Calculations on a Ni atom (in C5H5Ni; bonded to 5 C, and to 3 Si of the surface) of the adsorbed product of the step Si-H* + NiCp2 → Si-Ni(C5H5)* + CpH on silicon (100) surface in the 2×1 reconstruction with one hydrogen atom bonded to each dimer atom (θ = 0.85 nm⁻²) with HSE06 ΔSCF on r2SCAN+rVV10 geometries (remark: its lab check passed, but had no case like this; its calibration, in a metal, may not carry over; the product may have lower forms; less sure for a transition metal in a compound) yield a binding energy Eb of the nickel 2p3/2 level with respect to the vacuum level of the surface without adsorbates (calibrated to one measured line) of 858.31 eV. Calculations on a C atom (in C2H3O2; bonded to 2 O and C) of reacted acetic acid (split into C2H3O2 (on Zn) and H (on O)) on hydroxylated wurtzite ZnO(10-10), with 3.0 terminal OH, 3.0 bridging OH and 3.0 H2O per nm² (coverage 0.75 per nm²) with r2SCAN on r2SCAN+rVV10 geometries (remark: other products may be lower; less sure, as electrons probably drifted into a level that the hole pulls down) yield a C Bader charge (core-hole state, incl. hole charge) of 0.45 e and a gain in QTAIM electron population of the adsorbate due to the core hole (exaggerates the charge transfer) of 0.27.